Calculations on BiSb7Te12 (C2/m) with r2SCAN + spin-orbit coupling (remark: The undoped crystal's own electrons and holes change the coefficient by 10 μV/K or more up to 10¹⁸ per cm³ at 300 K, up to 10¹⁹ at 600 K and up to 10²⁰ at 900 K, and the second set's often at heavier doping and lower temperature too. Those values hang on the gap, and on giving electrons and holes the same relaxation time. r2SCAN usually makes a gap too narrow. In the DFT code and without spin-orbit coupling, HSE06 gives these bands a gap of 0.48 eV) yield a 300 K thermoelectric power (TEP) without doping of 55 uV/K, a 600 K thermoelectric power (TEP) without doping of 52 uV/K and a 900 K thermoelectric power (TEP) without doping of 46 uV/K. Calculations on Fe6O7F5 (C2) with r2SCAN+U yield a mean Fe on-site force constant of 279 N/m, a mean O on-site force constant of 217 N/m and a mean F on-site force constant of 110 N/m.